Computed values

Formula; Case; Method; Remark; Binding energy E_b of the nitrogen 1s level with respect to the vacuum level of the surface without adsorbates (calibrated to one measured line) [eV]; ΔE_B(N 1s) relative to the substrate line [eV]
β-Si₃N₄ (0001) surface without adsorbates; "N atom (bonded to 2 C and Sn; N-C 1.37 to 1.46 Å, N-Sn 2.10 Å) of intact adsorbed Sn(NMe2)4, 0.67 nm⁻² coverage"; PBEsol ΔSCF on r²SCAN+rVV10 geometries; "its lab check passed, but had no case like this; the surface is metastable, as it has a lower form"; 404.67; 1.85